## lanthanum indium oxide La3InO6 [Cmc21, orthorhombic]
derived from AMSET without the carriers' screening of phonons (r2SCAN's bands fitted to HSE06's, with spin-orbit coupling), and from the phonons' Boltzmann equation (r2SCAN) results
peak figure of merit with electrons at 900 K for the lattice scaled from 300 K: 0.1206

## MgCd7O8 [P3m1]
derived from AMSET without the carriers' screening of phonons (r2SCAN's bands fitted to HSE06's, with spin-orbit coupling), and from the phonons' Boltzmann equation (r2SCAN) results
peak figure of merit with electrons at 900 K for the lattice scaled from 300 K: 0.203

## strontium calcium phosphide SrCaP2 [P-62m, hexagonal]
derived from AMSET without the carriers' screening of phonons (r2SCAN's bands fitted to HSE06's, with spin-orbit coupling), and from the phonons' Boltzmann equation (r2SCAN) results
peak figure of merit with electrons at 900 K for the lattice scaled from 300 K: 0.696

## Zn2SiO4 phase III
derived from AMSET without the carriers' screening of phonons (r2SCAN's bands fitted to HSE06's, with spin-orbit coupling), and from the phonons' Boltzmann equation (r2SCAN) results
peak figure of merit with electrons at 900 K for the lattice scaled from 300 K: 0.056

## lutetium uranium oxide Lu2UO6 [P2/c, monoclinic], temperature: 900, bands: hse06, carriers: electrons, doping: 19
derived from AMSET without the carriers' screening of phonons (r2SCAN's bands fitted to HSE06's, with spin-orbit coupling), and from the phonons' Boltzmann equation (r2SCAN) results
peak figure of merit with electrons at 900 K for the lattice scaled from 300 K: 0.0346

## Mg5SeS4 [R-3m, rhombohedral], temperature: 900, bands: hse06, carriers: electrons, doping: 19
derived from AMSET without the carriers' screening of phonons (r2SCAN's bands fitted to HSE06's, with spin-orbit coupling), and from the phonons' Boltzmann equation (r2SCAN) results
peak figure of merit with electrons at 900 K for the lattice scaled from 300 K: 0.299

## Sr4Cu2O7 [P21/c]
derived from AMSET without the carriers' screening of phonons (r2SCAN's bands fitted to HSE06's, with spin-orbit coupling), and from the phonons' Boltzmann equation (r2SCAN+U) results
peak figure of merit with electrons at 900 K for the lattice scaled from 300 K: 0.0372

## BaBAsO5 [P3121]
derived from AMSET without the carriers' screening of phonons (r2SCAN's bands fitted to HSE06's, with spin-orbit coupling), and from the phonons' Boltzmann equation (r2SCAN) results
peak figure of merit with electrons at 900 K for the lattice scaled from 300 K: 0.191

## zircon-type LuAsO4
derived from AMSET without the carriers' screening of phonons (r2SCAN's bands fitted to HSE06's, with spin-orbit coupling), and from the phonons' Boltzmann equation (r2SCAN) results
peak figure of merit with electrons at 900 K for the lattice scaled from 300 K: 0.0512

## BaSe2S [P-421m, tetragonal]
derived from AMSET without the carriers' screening of phonons (r2SCAN's bands fitted to HSE06's, with spin-orbit coupling), and from the phonons' Boltzmann equation (r2SCAN) results
peak figure of merit with electrons at 900 K for the lattice scaled from 300 K: 0.687

## Y2TeS2 [Immm, orthorhombic]
derived from AMSET without the carriers' screening of phonons (r2SCAN's bands fitted to HSE06's, with spin-orbit coupling), and from the phonons' Boltzmann equation (r2SCAN+rVV10) results
peak figure of merit with electrons at 900 K for the lattice scaled from 300 K: 0.59

## magnesium cadmium zinc oxide Mg14CdZnO16 [P4/mmm, tetragonal]
derived from AMSET without the carriers' screening of phonons (r2SCAN's bands fitted to HSE06's, with spin-orbit coupling), and from the phonons' Boltzmann equation (r2SCAN) results
peak figure of merit with electrons at 900 K for the lattice scaled from 300 K: 0.0353